Computed values

crystal & system & method & remark & result \\
\hline
near-interface interstitial O atom in the Al2O3-on-GaN(0001) stack & 0.0 Å into the GaN from interface 2, the N face, (000-1), of GaN against Al2O3, bonded to 3 Ga at charge +2, bonded to 3 Al at charge -2 & DFT-HSE06 & one site in one model; a metastable level; not converged with the cell's size; its depth differs with its charge; this method missed its lab check; includes rebonding & vertical charge transition level above the GaN VBM (charge -1 → -2) 2.73 eV; lattice relaxation energy following the vertical -1 → -2 transition 1.82 eV; mass-weighted structural difference between the equilibrium geometries in charge states -1 and -2 8.6 amu^½ Å \\
vacancy on the Ga site near the interface of Al2SiO5 and GaN (0001) & 1.5 Å deep in GaN from interface 2, the N-polar (000-1) face of GaN in contact with Al2SiO5, 4-fold N coordinated & DFT-HSE06 & one site in one model; a metastable level; the defect moves or rebonds away from this site; this method missed its lab check; includes rebonding & vertical charge transition level above the GaN VBM (charge +1 → 0) 3.52 eV; lattice relaxation energy following the vertical +1 → 0 transition 1.23 eV; vertical charge transition level above the GaN VBM (charge 0 → +1) 0.21 eV; lattice relaxation energy following the vertical 0 → +1 transition 2.08 eV; mass-weighted structural difference between the equilibrium geometries in charge states +1 and 0 15.5 amu^½ Å \\
an N vacancy near the interface of pseudomorphic Al0.5Ga0.5N on GaN(0001) & 1.5 Å into the Al0.5Ga0.5N from interface 2, the N face, (000-1), of GaN against Al0.5Ga0.5N, at a site bonded to 2 Al + 2 Ga & DFT-HSE06 & one site in one model; this method missed its lab check & vertical charge transition level above the GaN VBM (charge 0 → +1) 2.40 eV; lattice relaxation energy following the vertical 0 → +1 transition 0.79 eV; mass-weighted structural difference between the equilibrium geometries in charge states +1 and 0 2.7 amu^½ Å \\